Relaxed structures from a DFT study of Cu on Ga's site at the threading mixed (a+c) dislocation in GaN (P63mc)

They can include metastable forms and reference structures, such as a clean host or a free molecule. Learned potentials proposed many of the starting structures, and made any amorphous part.

The defect in the dipole's cell (CuGa335N336, charge +2), relaxed in r2SCAN:
672
Lattice="19.2073 -19.3712 2.4399 18.9034 19.3712 -3.2153 0 0 10.3674" pbc="T T T"
N 16.947 11.999 -1.872
N 21.707 9.217 -1.776
N 20.164 11.987 -1.764
N 23.332 12 -1.797
N 15.461 14.852 -1.826
N 18.717 14.771 -1.671
N 21.914 14.765 -1.645
Ga 28.024 7.486 -1.483
Ga 13.679 10.151 -1.548
N 17.437 17.57 -1.468
Ga 26.442 10.178 -1.367
N 20.619 17.536 -1.446
Ga 16.891 10.118 -1.278
Ga 15.336 12.947 -1.325
Ga 24.9 7.442 -1.194
Ga 20.111 10.135 -1.151
Ga 23.292 10.167 -1.18
Ga 24.933 12.922 -1.189
Ga 26.577 4.752 -1.106
Ga 18.546 7.35 -1.14
Ga 21.753 7.392 -1.083
Ga 18.57 12.899 -1.136
Ga 21.77 12.911 -1.096
Ga 17.147 15.696 -1.018
Ga 20.337 4.613 -0.908
Ga 23.503 4.652 -0.931
Ga 20.355 15.672 -0.95
Ga 28.661 2.219 -0.848
Ga 35.339 0.988 -0.669
Ga 32.172 1.374 -0.679
Ga 25.501 1.928 -0.684
Ga 19.079 18.451 -0.732
Ga 19.154 1.82 -0.617
Ga 22.323 1.866 -0.622
Cu 30.59 -0.843 -0.395
Ga 21.073 -0.929 -0.286
Ga 24.248 -0.886 -0.307
Ga 27.42 -0.778 -0.289
N 7.075 4.639 -0.283
N 32.599 4.812 -0.337
Ga 12.853 0.538 -0.127
Ga 34.199 3.805 -0.112
N 10.351 4.573 -0.113
N 8.859 7.394 -0.061
Ga 9.881 0.84 0.027
Ga 3.564 0.918 0.039
Ga 6.729 0.911 0.032
Ga 26.229 -3.627 0.051
N 10.521 10.203 0.107
N 31.346 -4.406 0.154
N 12.117 7.322 0.221
Ga 16.795 -3.799 0.319
Ga 29.524 -3.633 0.317
Ga 5.441 3.693 0.257
Ga 8.652 3.661 0.328
N 29.531 4.856 0.338
Ga 28.02 -6.397 0.377
N 13.717 4.406 0.401
N 13.719 10.179 0.425
Ga 7.207 6.465 0.454
N 27.978 7.487 0.459
Ga 11.926 3.572 0.556
Ga 10.426 6.408 0.641
N 15.329 7.282 0.592
N 26.4 10.191 0.578
N 15.365 12.973 0.644
Ga 31.284 -6.325 0.749
N 12.203 -4.767 0.725
Ga 31.191 4.173 0.702
N 16.913 10.126 0.688
Ga 15.397 -6.583 0.836
N 26.592 4.703 0.834
N 18.566 7.331 0.823
N 24.888 7.425 0.752
N 20.111 10.137 0.806
N 23.273 10.172 0.77
N 18.565 12.92 0.824
N 24.888 12.951 0.76
N 10.641 -7.43 0.886
N 33.446 -1.643 0.944
N 17.136 4.502 0.931
N 21.76 7.376 0.871
Ga 12.08 9.197 0.871
N 21.743 12.932 0.858
N 17.118 15.727 0.944
N 23.529 4.623 1.02
Ga 13.673 6.283 1.018
Ga 29.601 6.659 0.952
N 20.313 15.705 1.007
Ga 13.843 -9.259 1.08
N 28.722 2.051 1.094
N 20.371 4.58 1.052
Ga 28.011 9.298 1.077
Ga 13.693 12.048 1.076
N 7.546 -7.38 1.234
Ga 13.846 -4.056 1.186
Ga 33.1 -3.543 1.214
Ga 15.276 9.169 1.189
N 19.027 18.491 1.222
Ga 12.275 -6.575 1.336
N 9.222 -4.661 1.263
N 35.346 1.023 1.287
N 32.192 1.328 1.268
N 19.185 1.776 1.342
N 22.358 1.832 1.335
N 25.539 1.877 1.271
Ga 26.494 6.554 1.333
Ga 24.872 9.261 1.346
Ga 16.93 11.981 1.345
N 30.232 -0.684 1.383
N 16.023 1.631 1.356
Ga 28.192 3.877 1.436
Ga 16.953 6.397 1.406
Ga 18.508 9.2 1.402
Ga 23.334 11.999 1.437
Ga 15.441 14.796 1.381
Ga 10.688 -9.224 1.509
N 6.154 -4.604 1.488
Ga 23.367 6.485 1.525
Ga 21.712 9.229 1.454
Ga 20.153 11.979 1.463
N 11.2 -1.982 1.56
N 24.259 -0.925 1.647
N 27.381 -0.854 1.648
Ga 15.616 3.502 1.592
Ga 20.189 6.451 1.551
Ga 18.697 14.744 1.55
Ga 21.897 14.749 1.584
N 4.888 -1.83 1.749
N 8.053 -1.847 1.677
N 14.767 -1.369 1.704
N 17.913 -1.062 1.727
N 21.096 -0.968 1.671
Ga 35.134 -0.858 1.7
Ga 18.816 3.649 1.749
Ga 25.135 3.738 1.69
Ga 9.16 -6.496 1.779
Ga 10.828 -3.819 1.847
Ga 32.071 -0.576 1.809
N 12.837 0.57 1.802
Ga 22 3.698 1.775
N 34.144 3.854 1.812
Ga 17.42 17.53 1.752
Ga 20.595 17.512 1.78
N 19.88 -3.752 2.027
N 23.042 -3.71 1.958
N 26.255 -3.669 2.013
N 3.586 0.943 1.995
N 6.752 0.94 1.987
N 9.896 0.884 1.979
Ga 27.198 1.041 1.976
Ga 30.423 1.767 2.04
N 23.064 -14.726 2.117
Ga 7.762 -3.705 2.128
Ga 17.68 0.825 2.108
Ga 20.819 0.908 2.085
Ga 23.989 0.952 2.053
Ga 33.859 2 2.073
N 19.898 -14.719 2.182
N 21.625 -6.487 2.195
N 24.819 -6.458 2.183
Ga 4.625 -3.689 2.245
N 5.464 3.72 2.215
N 21.626 -11.98 2.268
N 24.823 -11.971 2.252
N 23.267 -9.224 2.265
N 26.483 -9.204 2.327
N 28.05 -6.417 2.341
N 16.774 -3.884 2.256
N 29.518 -3.621 2.252
Ga 14.659 0.574 2.25
N 8.682 3.699 2.291
N 16.789 -14.645 2.378
N 18.472 -11.965 2.431
N 20.091 -9.246 2.361
N 18.473 -6.54 2.375
Ga 19.561 -1.886 2.445
Ga 22.72 -1.84 2.395
Ga 25.872 -1.788 2.403
Ga 28.995 -1.744 2.385
Ga 12.878 -1.397 2.404
Ga 9.703 -1.002 2.381
Ga 6.517 -0.929 2.443
N 7.229 6.488 2.414
Ga 19.606 -18.452 2.505
Ga 16.395 -2.037 2.535
Ga 3.343 -0.923 2.477
N 11.96 3.597 2.515
N 31.063 3.717 2.507
N 16.933 -9.256 2.62
N 10.462 6.431 2.608
Ga 21.476 -15.685 2.715
N 31.335 -6.297 2.722
Ga 21.493 -4.623 2.697
Ga 24.668 -4.586 2.681
Ga 11.564 1.699 2.712
Ga 2.042 1.846 2.721
Ga 5.21 1.85 2.703
Ga 8.383 1.817 2.72
Ga 18.345 -15.671 2.825
N 15.33 -11.93 2.751
N 15.34 -6.559 2.774
Ga 27.908 -4.537 2.833
N 12.114 9.199 2.843
Ga 20.062 -12.916 2.938
Ga 23.219 -12.91 2.85
Ga 21.694 -10.153 2.939
Ga 24.869 -10.132 2.915
Ga 23.234 -7.373 2.851
Ga 26.431 -7.343 2.914
Ga 18.39 -4.684 2.861
Ga 7.098 4.612 2.939
Ga 32.686 4.656 2.893
N 29.562 6.514 2.885
Ga 28.08 -10.122 3.042
N 13.786 -9.235 3.02
Ga 20.087 -7.409 2.954
N 13.728 -3.78 3.005
N 13.734 6.298 2.996
N 27.973 9.237 3.017
N 13.709 12.072 3.05
Ga 18.551 -10.157 3.119
Ga 10.358 4.529 3.1
Ga 16.941 -12.871 3.178
N 12.202 -11.887 3.232
Ga 16.967 -7.438 3.237
Ga 29.674 -7.289 3.154
N 33.089 -3.526 3.178
Ga 8.848 7.375 3.156
N 15.304 9.174 3.161
N 12.213 -6.525 3.276
Ga 15.318 -4.719 3.33
N 26.453 6.494 3.273
N 24.85 9.236 3.292
Ga 10.486 10.186 3.319
N 16.943 12.003 3.313
Ga 31.326 -4.429 3.357
N 28.133 3.767 3.376
N 16.979 6.379 3.372
Ga 12.078 7.293 3.431
N 18.52 9.198 3.364
N 21.707 9.217 3.408
N 20.162 11.989 3.421
N 23.332 11.998 3.387
N 15.454 14.857 3.357
Ga 15.414 -10.133 3.452
N 10.634 -9.201 3.45
N 15.543 3.518 3.527
N 20.181 6.427 3.508
N 23.341 6.449 3.476
N 18.712 14.776 3.513
N 21.912 14.766 3.539
Ga 13.843 -12.765 3.625
N 25.083 3.681 3.636
Ga 13.756 4.414 3.639
Ga 29.754 4.734 3.608
Ga 13.675 10.159 3.634
Ga 13.839 -7.435 3.675
N 9.101 -6.459 3.723
N 35.084 -0.824 3.654
N 18.774 3.619 3.707
N 21.956 3.654 3.729
Ga 28.048 7.45 3.704
N 20.616 17.54 3.738
N 17.43 17.583 3.714
N 10.733 -3.737 3.783
N 32.055 -0.564 3.753
Ga 15.294 7.286 3.802
Ga 26.449 10.166 3.818
Ga 12.265 -10.086 3.884
N 27.083 0.975 3.94
N 30.24 1.339 3.904
Ga 16.889 10.12 3.906
Ga 15.331 12.949 3.861
Ga 12.349 -4.721 3.972
N 20.763 0.858 4.039
N 23.915 0.896 4.01
N 33.841 2.081 4.015
Ga 18.546 7.351 4.044
Ga 24.91 7.433 3.991
Ga 20.111 10.136 4.032
Ga 23.295 10.164 4.004
Ga 18.568 12.902 4.047
Ga 24.935 12.918 3.996
Ga 10.706 -7.404 4.132
N 7.695 -3.657 4.075
Ga 33.447 -1.747 4.137
N 17.63 0.785 4.058
Ga 17.086 4.553 4.143
Ga 26.618 4.73 4.067
Ga 21.755 7.392 4.101
Ga 21.77 12.91 4.088
N 4.571 -3.65 4.197
N 14.621 0.547 4.183
Ga 17.144 15.704 4.166
Ga 20.354 15.674 4.234
N 28.965 -1.769 4.338
N 12.825 -1.326 4.341
N 9.643 -0.951 4.341
Ga 20.337 4.614 4.275
Ga 23.512 4.652 4.252
N 19.512 -1.941 4.401
N 22.676 -1.891 4.351
N 25.842 -1.843 4.362
N 3.285 -0.882 4.431
N 6.455 -0.883 4.399
Ga 32.18 1.295 4.433
Ga 28.554 2.102 4.378
N 19.619 -18.422 4.461
Ga 7.57 -7.375 4.477
Ga 9.25 -4.684 4.508
N 16.393 -2.116 4.486
Ga 35.325 0.966 4.509
Ga 25.454 1.917 4.494
Ga 19.078 18.454 4.453
N 21.447 -4.664 4.65
N 24.646 -4.618 4.641
Ga 30.297 -0.507 4.6
Ga 15.992 1.707 4.577
Ga 19.146 1.821 4.566
Ga 22.304 1.866 4.56
N 21.488 -15.662 4.668
Ga 6.147 -4.617 4.725
N 11.5 1.782 4.671
N 1.984 1.886 4.675
N 5.16 1.89 4.659
N 8.341 1.866 4.677
N 18.338 -15.645 4.775
N 23.227 -12.891 4.805
N 23.218 -7.386 4.806
N 18.314 -4.744 4.807
N 27.914 -4.551 4.8
Ga 11.147 -2.068 4.794
N 32.537 4.728 4.828
N 20.048 -12.903 4.887
N 21.679 -10.151 4.89
N 24.877 -10.123 4.873
N 20.043 -7.431 4.902
N 26.445 -7.345 4.877
Ga 8.022 -1.88 4.904
Ga 14.736 -1.286 4.942
Ga 17.887 -1 4.949
Ga 21.061 -0.929 4.899
Ga 24.218 -0.887 4.88
Ga 27.354 -0.802 4.867
N 7.074 4.641 4.901
N 28.107 -10.112 5.008
Ga 4.861 -1.852 4.978
Ga 34.175 3.791 5.045
N 16.9 -12.866 5.119
N 18.511 -10.164 5.064
N 29.711 -7.286 5.128
Ga 12.852 0.539 5.056
N 10.35 4.575 5.071
N 8.859 7.397 5.123
Ga 18.094 -17.507 5.223
N 16.896 -7.477 5.181
Ga 23.008 -3.68 5.184
Ga 26.204 -3.637 5.232
Ga 9.88 0.841 5.211
Ga 3.562 0.918 5.223
Ga 6.728 0.912 5.216
Ga 23.104 -14.753 5.347
N 15.2 -4.814 5.269
N 31.295 -4.373 5.325
Ga 19.86 -3.714 5.259
N 10.522 10.213 5.291
Ga 19.954 -14.755 5.418
N 15.348 -10.175 5.395
Ga 21.62 -6.464 5.428
Ga 24.796 -6.436 5.41
Ga 5.44 3.694 5.441
N 12.117 7.325 5.405
Ga 21.657 -11.991 5.502
Ga 24.835 -11.981 5.479
Ga 23.272 -9.218 5.495
Ga 26.469 -9.199 5.55
Ga 16.792 -3.801 5.504
Ga 29.465 -3.555 5.454
Ga 8.651 3.663 5.512
Ga 16.864 -14.708 5.619
N 13.752 -12.876 5.559
Ga 20.116 -9.239 5.598
N 13.762 -7.482 5.615
Ga 18.491 -6.513 5.617
Ga 28.015 -6.393 5.562
N 13.714 4.408 5.584
N 29.73 4.677 5.575
Ga 7.207 6.467 5.637
N 28.021 7.429 5.64
N 13.719 10.184 5.606
Ga 18.523 -11.986 5.67
Ga 11.925 3.573 5.739
N 12.201 -10.143 5.822
Ga 10.426 6.41 5.824
N 15.329 7.283 5.775
N 26.417 10.17 5.762
N 15.362 12.991 5.829
Ga 16.978 -9.271 5.865
Ga 31.269 -6.3 5.919
N 12.201 -4.771 5.909
N 24.902 7.417 5.936
N 16.912 10.131 5.872
N 24.895 12.942 5.944
Ga 15.396 -11.982 6.011
Ga 15.396 -6.586 6.02
Ga 31.315 3.706 5.98
N 26.625 4.69 6.006
N 18.567 7.333 6.007
N 20.113 10.138 5.99
N 23.279 10.167 5.954
N 18.565 12.923 6.007
N 21.745 12.93 6.042
N 10.64 -7.438 6.071
N 33.46 -1.637 6.117
N 17.137 4.502 6.114
Ga 29.655 6.55 6.082
N 21.764 7.375 6.055
Ga 12.08 9.2 6.054
N 17.122 15.738 6.126
N 20.373 4.58 6.236
N 23.539 4.622 6.203
Ga 13.673 6.284 6.201
Ga 28.03 9.258 6.25
N 20.315 15.706 6.19
Ga 13.843 -9.266 6.263
N 32.037 1.805 6.283
N 28.604 2.005 6.327
Ga 13.699 12.048 6.26
N 7.548 -7.388 6.42
N 9.221 -4.664 6.448
Ga 13.844 -4.06 6.371
Ga 33.084 -3.56 6.384
Ga 15.277 9.17 6.373
N 19.031 18.495 6.406
Ga 12.283 -11.926 6.476
Ga 12.273 -6.58 6.521
N 35.284 1.045 6.478
N 16.021 1.63 6.539
N 19.18 1.776 6.526
N 22.346 1.831 6.519
N 25.5 1.874 6.458
Ga 26.511 6.538 6.51
Ga 24.879 9.254 6.528
Ga 16.929 11.988 6.529
N 30.317 -0.513 6.581
Ga 28.228 3.856 6.606
Ga 16.954 6.398 6.589
Ga 18.508 9.202 6.586
Ga 21.715 9.229 6.638
Ga 20.154 11.98 6.646
Ga 23.337 11.996 6.62
Ga 15.446 14.819 6.572
Ga 10.692 -9.234 6.695
N 6.153 -4.606 6.673
N 11.2 -1.984 6.745
Ga 20.191 6.452 6.734
Ga 23.374 6.484 6.707
Ga 18.699 14.747 6.734
N 24.266 -0.923 6.836
N 27.408 -0.844 6.834
Ga 15.619 3.502 6.778
Ga 21.899 14.748 6.768
N 4.886 -1.83 6.933
N 8.053 -1.848 6.861
N 14.766 -1.37 6.889
N 17.913 -1.063 6.912
N 21.097 -0.969 6.857
Ga 35.14 -0.843 6.895
Ga 18.818 3.649 6.932
Ga 25.149 3.741 6.87
Ga 17.427 17.535 6.943
Ga 9.161 -6.5 6.963
Ga 10.827 -3.82 7.031
Ga 32.096 -0.728 7.028
N 12.836 0.569 6.987
Ga 30.269 1.366 7.042
Ga 22.004 3.699 6.958
N 34.103 3.898 7.002
Ga 20.597 17.512 6.965
N 23.04 -3.711 7.141
N 18.03 -17.463 7.178
N 19.878 -3.754 7.211
N 26.246 -3.666 7.193
N 3.579 0.944 7.179
N 6.75 0.94 7.171
N 9.895 0.883 7.163
Ga 23.97 0.953 7.243
Ga 27.127 1.041 7.183
N 23.062 -14.725 7.302
Ga 7.762 -3.706 7.312
Ga 17.678 0.825 7.292
Ga 20.813 0.908 7.27
Ga 33.809 2.049 7.27
N 19.892 -14.723 7.367
N 24.824 -11.968 7.437
N 23.267 -9.224 7.449
N 21.623 -6.488 7.379
N 24.819 -6.455 7.368
N 16.773 -3.887 7.441
Ga 4.625 -3.69 7.429
N 29.491 -3.496 7.412
Ga 14.658 0.574 7.434
N 5.461 3.72 7.399
N 21.624 -11.981 7.452
N 20.088 -9.249 7.545
N 26.487 -9.194 7.512
N 28.061 -6.386 7.526
N 8.681 3.699 7.474
N 16.781 -14.658 7.562
N 18.465 -11.971 7.615
N 18.47 -6.544 7.56
Ga 19.561 -1.888 7.629
Ga 22.726 -1.841 7.579
Ga 25.892 -1.791 7.586
Ga 29.063 -1.627 7.595
Ga 12.878 -1.398 7.588
Ga 9.703 -1.002 7.565
Ga 6.516 -0.93 7.627
N 7.228 6.488 7.597
Ga 19.601 -18.455 7.689
Ga 16.395 -2.038 7.719
Ga 3.341 -0.923 7.661
N 11.96 3.596 7.698
N 16.925 -9.267 7.807
N 10.462 6.43 7.791
Ga 21.473 -15.685 7.899
N 31.339 -6.279 7.899
Ga 21.492 -4.624 7.881
Ga 24.667 -4.584 7.867
Ga 11.563 1.698 7.896
Ga 2.034 1.848 7.905
Ga 8.382 1.817 7.904
Ga 5.207 1.85 7.887
Ga 18.338 -15.678 8.009
Ga 23.219 -12.909 8.034
N 15.312 -11.96 7.951
Ga 23.235 -7.372 8.035
N 15.337 -6.564 7.958
Ga 18.388 -4.688 8.045
Ga 27.919 -4.495 8.002
N 30.925 3.67 8.033
N 29.541 6.577 8.022
N 12.116 9.196 8.027
Ga 20.058 -12.918 8.122
Ga 21.693 -10.154 8.123
Ga 24.871 -10.127 8.099
Ga 20.086 -7.411 8.138
Ga 26.439 -7.329 8.095
Ga 7.096 4.612 8.122
Ga 32.653 4.691 8.126
Ga 28.082 -10.117 8.226
N 13.782 -9.245 8.202
N 13.727 -3.784 8.189
N 13.735 6.296 8.179
N 27.967 9.257 8.192
N 13.719 12.059 8.232
Ga 18.547 -10.162 8.303
Ga 29.677 -7.276 8.338
Ga 10.358 4.528 8.283
Ga 8.848 7.374 8.339
N 15.307 9.169 8.345
Ga 16.934 -12.881 8.363
N 12.213 -11.906 8.409
Ga 16.963 -7.446 8.421
N 33.092 -3.472 8.357
N 12.212 -6.53 8.46
Ga 15.317 -4.723 8.514
N 28.064 3.803 8.535
N 26.444 6.508 8.456
N 18.521 9.197 8.547
N 24.847 9.242 8.474
Ga 10.488 10.182 8.503
Ga 15.401 -10.156 8.635
N 10.64 -9.215 8.635
Ga 31.396 -4.442 8.58
N 16.98 6.377 8.555
Ga 12.079 7.291 8.615
N 15.545 3.517 8.712
N 20.181 6.426 8.691
N 23.338 6.449 8.658
Ga 13.809 -12.863 8.784
N 35.1 -0.8 8.842
N 30.656 2.328 8.751
N 25.072 3.679 8.818
Ga 13.757 4.413 8.823
Ga 29.587 4.873 8.798
Ga 13.837 -7.444 8.857
N 9.103 -6.466 8.906
N 32.083 -0.414 8.882
N 18.776 3.617 8.89
N 21.954 3.652 8.912
N 10.733 -3.74 8.966
Ga 15.296 7.284 8.986
Ga 12.268 -10.11 9.066
N 27.208 1.005 9.142
Ga 12.348 -4.726 9.155
N 17.636 0.785 9.242
N 20.778 0.859 9.225
N 23.957 0.902 9.201
N 33.847 2.118 9.225
Ga 10.706 -7.416 9.314
N 7.696 -3.66 9.258
Ga 17.087 4.552 9.327
N 4.574 -3.654 9.38
Ga 33.455 -1.668 9.364
N 14.624 0.546 9.367
N 22.698 -1.885 9.535
N 25.9 -1.821 9.541
N 12.827 -1.327 9.524
N 9.644 -0.952 9.524
N 19.599 -18.416 9.647
N 19.521 -1.939 9.585
N 29.066 -1.765 9.624
N 3.288 -0.883 9.615
N 6.457 -0.885 9.583
Ga 7.577 -7.389 9.658
Ga 9.252 -4.689 9.691
N 16.398 -2.114 9.67
N 21.454 -4.66 9.834
N 24.662 -4.605 9.828
Ga 15.996 1.706 9.762
N 5.162 1.889 9.842
N 21.48 -15.66 9.852
Ga 6.15 -4.623 9.908
N 11.501 1.781 9.854
N 1.989 1.887 9.857
N 8.342 1.864 9.861
N 18.318 -15.638 9.959
N 23.225 -12.891 9.988
N 23.223 -7.382 9.99
N 18.318 -4.743 9.991
N 27.941 -4.542 9.975
Ga 11.149 -2.07 9.977
N 20.044 -12.901 10.071
N 21.679 -10.15 10.074
N 24.877 -10.122 10.056
N 20.046 -7.429 10.085
N 26.449 -7.341 10.058
Ga 8.023 -1.882 10.087
Ga 14.739 -1.286 10.125
Ga 17.892 -1 10.133
N 18.511 -10.162 10.247
N 28.107 -10.113 10.191
Ga 4.863 -1.855 10.161
N 16.894 -12.858 10.304
N 29.718 -7.288 10.311
Ga 18.073 -17.497 10.407
N 16.896 -7.477 10.364
Ga 19.865 -3.713 10.443
Ga 23.017 -3.676 10.369
Ga 23.1 -14.752 10.53
N 15.203 -4.811 10.452
Ga 19.946 -14.753 10.601
N 15.341 -10.176 10.578
Ga 21.623 -6.461 10.611
Ga 24.801 -6.43 10.593
N 13.712 -12.885 10.735
Ga 21.656 -11.99 10.685
Ga 24.834 -11.981 10.662
Ga 23.273 -9.215 10.678
Ga 26.47 -9.199 10.733
Ga 16.847 -14.696 10.806
Ga 20.116 -9.237 10.781
N 13.764 -7.476 10.797
Ga 18.492 -6.513 10.799
Ga 18.52 -11.983 10.855
N 12.202 -10.129 11.007
Ga 16.975 -9.273 11.045
Ga 15.378 -11.984 11.177
Ga 12.266 -11.905 11.659
N 18.04 -17.452 12.356
